Task: estimate the RPBE on rescaled PBEsol geometries result for the solute Mo on the (111) surface of Rh (space group Fm-3m) (unreconstructed, with the B step (close-packed, with a triangular microfacet), on the vicinal (332) surface with terraces 12.3 Å wide, one Mo per 8.0 Å of step, with Mo in place of a top-layer Rh atom at the step's foot).
Answer: Mo site moment, m(Mo) 0.0 Bohr magnetons